Simulation summary

Compound  Space group  Case  Theory  Remark  Result
HfNb2Te6  P-31m  -  PBEsol+DMFT  -  max. long-lived d moment (PM state) 0.254 μB; highest instantaneous on-site magnetic moment of the d electrons 1.785 μB; quasiparticle mass enhancement 1.157
Sr2PdPtSb2  Pc  -  r2SCAN+D3(BJ)-ATM  -  average volume per atom 27 A^3/atom
CaPbO3 (calcium metaplumbate)  R-3, #148  same cell size and shape as CaSnO3  DFT (LDA)  -  mean high-frequency relative permittivity 4.486; orientationally averaged refractive index in the long-wavelength limit 2.118; birefringence (n_e − n_o) -0.121
Sn2HfO6  P-31m, #162  -1.2% strain applied along the [0001] axis  N12  -  average volume per atom 12 A^3/atom
Sc2Ag2C  R-3m  -  hybrid DFT (HSE06)  doubtful: it includes the strain energy of another functional's geometry  formation energy -0.4 eV atom⁻¹
Ga6ScY2  P6/mmm, #191  -  optB88-vdW  -  calculated energy band gap 0.0 eV
AuKCl2  C2/m, #12  -  DFT-PBEsol  -  unit-cell edge length a 8.666 Å; b 4.913 Å; c 7.537 Å; calculated density 3.390 g/cm3; mean nearest-neighbour distance 2.473 Å; average nearest-neighbor distance around Au (CN = 2) 2.253 Å
Mg3HgS3Te  R3m, #160  -  SevenNet-l3i5 (machine-learned potential)  -  polycrystalline shear modulus in the Voigt-Reuss-Hill approximation 14.89 GPa; Hill Young's modulus E_H 40.37 GPa; C11 69.01 GPa; C12 36.38 GPa; C13 33.22 GPa; C33 74.91 GPa
CaB2HfO6  R-3c, #167  -  DFT-PBEsol  -  softest optical mode frequency at q = 0 (negative if unstable) 48.10 cm^-1
AuGeP  R3m, #160  -  DFT-PBEsol  -  softest optical mode frequency at q = 0 (negative if unstable) 80.30 cm^-1
Pt2S2ClF3  P1  -  DD-r2SCANH  -  calculated min. direct gap 3.817 eV
Al2Ga3PAs4  R3m, #160  -  mTASK  -  m_e* 0.20 m₀
SnCaCu2Se3S  Cm, #8  -  DFT-PBEsol  -  formation energy -0.6 eV atom⁻¹
Li4K2PSb  Pmm2, #25  -  PBEsol+D3(BJ)  -  average volume per atom 22 A^3/atom
Cu6AgSi  P-6m2, #187  -  r2SCAN+rVV10  -  calculated energy band gap 0.0 eV
Sc2InN3  I4/mmm  +2.25% biaxial strain in the (001) plane  evGW0@PBEsol  -  calculated min. direct gap 1.805 eV